Calculations on the point defect Al(i) in silicon (spin-1/2 center with charge +2 and near-T_d symmetry) with PBEsol on HSE06 geometries (remark: another electronic state than HSE06's; not a gapped ground state in this method) yield a net spin on all the Al atoms of 0.00 electrons and a net spin on all the Si atoms of 1.00 electrons. Calculations on a surface N atom (bonded to H and Al, and to Al of the adsorbate; accepting an H bond from N; 0.2 Å below the adsorbate-free surface's top heavy atom) beside the adsorbed product of the step N-H* + N-AlEt2* → (N)2AlEt* + C2H6 (earlier: AlEt3 monomer binds at N-H and loses Et as C2H6) on AlN(10-10), with one NH2 on each top Al and one H on each top N (coverage 1.08 per nm²) with HSE06 ΔSCF on r2SCAN+rVV10 geometries (remark: its lab check passed, but had no case like this; the product may have lower forms) yield a core-level N 1s binding energy (from the vacuum level of the adsorbate-free surface, calibrated to one measured line) of 400.77 eV and a core-level N 1s binding-energy shift (relative to the substrate's own line) of -0.17 eV. With ωB97M-V//ωB97X-D3(BJ), we obtain for gaseous HfF(NH3) (name: amminefluorohafnium) (remark: not checked against measurements; spin-contaminated) a vertical ionization energy of 5.88 eV and an adiabatic ionization energy of 5.86 eV. Calculations on reacted SiHMe3 (split into C2H6Si (on Ru), H (on Ru) and CH3 (on Ru)) on clean RuAl(110) slab (surface concentration Γ = 1.00 nm⁻²) with r2SCAN on r2SCAN+rVV10 geometries (remark: other products may be lower) yield a work function with the adsorbate of 4.35 eV. Calculations on antiparallel BL HfS2 in the AbC AcB → AbC BaC sliding transition (under 4 GPa of vertical compressive stress, atomic planes lettered upward, capitals mark anions) with r2SCAN+rVV10 (remark: this method missed its lab check) yield a width of a shear domain wall (Frenkel-Kontorova model) of 2.95 nm. With optB88-vdW//rev-vdW-DF2, we obtain for cyclo[CH2CH2CH2CH2CH2]* → cyclo[CH2CH2CH2CH2CH]* + H* on Rh(211) (remark: the same calculation in rev-vdW-DF2 missed its lab check) an activation barrier from the adsorbed reactant of 0.47 eV and an energy of the transition state relative to the gas-phase reactant of -0.31 eV. With HSE06 + transition-state theory with a kT/h prefactor, we obtain for DB_As (back bonds to 2 Ga + 1 Al) near the Al2O3/GaAs interface on the As-terminated (001) face of GaAs (1.0 Å into the GaAs from interface 2, the lower As-terminated (001) face of GaAs against Al2O3, total charge 0, reaction: As-H → bare As + H in a nearby bond) (remark: one path at one site in one model; the bonds that change differ from those named; the products have a lower arrangement; not checked against measurements) a log10 of the zero-point-corrected reverse rate per second (at 125 °C) of 7.4 and a log10 of the zero-point-corrected reverse rate per second (at 400 °C) of 9.9. Calculations on AlH(CH2CHCH2)(ads) on CoAl(110) with Al/Co termination with RPBE//rev-vdW-DF2 (remark: the same calculation in rev-vdW-DF2 missed its lab check) yield a formation energy (against Al(s), CH4(g) and H2(g)) of 2.42 eV. With DD-PBE0 on r2SCAN+rVV10 geometries, we obtain for a rutile TiO2 supercell (8 formula units) with 1 W substituting for Ti and 2 N for O (most stable configuration found, cell and ions fully relaxed, Cm symmetry) (remark: not checked against measurements) a calculated band gap of 2.75 eV. Calculations on an O atom (bonded to 3 Ga; 2.55 Å from the defect) at interstitial H (charge -1; as H on metal; nearest metals Ga at 1.6 Å, Ga at 1.7 Å, Ga at 2.5 Å, Ga at 2.6 Å and Ga at 3.2 Å) in Ga2O3 in the amorphous state with HSE06 on r2SCAN geometries (remark: such values missed their lab check; a learned potential made the glass; usually not the lowest form at this charge) yield a quadrupole coupling C_Q of ¹⁷O of 6.52 MHz. Calculations on wurtzite Al0.75Sc0.25N with Ga on 8.33% of the cation sites ((0001) film at 0% biaxial strain, one quasi-random Al32Sc12Ga4N48 cell, single domain) with r2SCAN+rVV10 (remark: this method missed its lab check) yield a piezoelectric constant d33,f of a clamped film (along its normal) of 8.32 pm/V. With r2SCAN+rVV10, we obtain for a neutral Zn atom on Ga's site in clean Ga-adatom GaN(0001)-(2×2) surface (1.05 nm² supercell) (remark: the polar slab has an unscreened field) a mean length of the Zn atom's bonds to the host (in an adatom's place) of 2.54 Å, a mean length of the Zn atom's bonds to the host (in the top atomic layer (a site that bears an adatom)) of 2.17 Å, a mean length of the Zn atom's bonds to the host (in the top atomic layer (a threefold site)) of 1.96 Å, a mean length of the Zn atom's bonds to the host (in the third atomic layer) of 2.04 Å and a mean length of the Zn atom's bonds to the host (in the fifth atomic layer) of 2.04 Å.